Compound & Space group & System & Functional & Remark & Result \\
\hline
cubic diamond (C) & - & Mg_C, charge -1, spin 1/2, about C3v symmetry, nucleus: C with 4 C at 1.49 to 1.56 Å and 1 Mg at 2.55 Å, 1.49 Å from the atom with the most spin, mean of 3 alike & HSE06 & - & isotropic ¹³C hyperfine coupling constant -19.4 MHz; dipolar part of the ¹³C hyperfine interaction, (A∥ − A_iso)/2 1.79 MHz; spin density integrated over the atom's Voronoi cell 0.002 electrons; l = 0 projected spin population in the atom's PAW sphere -0.003 electrons; p-orbital spin population in the atom's PAW sphere -0.007 electrons \\
4H-SiC & P6_3mc & Ti_Si–V_Si, 4H polytype, charge -2, spin 1, on the hexagonal site of Si and the quasi-cubic site of Si, about Cs symmetry, nucleus: C with 3 Si at 1.84 Å, 3.33 Å from the atom with the most spin & r2SCAN on HSE06 geometries & in a test radical the isotropic part was over 25% off the all-electron value & isotropic ¹³C hyperfine coupling constant 74.9 MHz; dipolar part of the ¹³C hyperfine interaction, (A∥ − A_iso)/2 23.9 MHz \\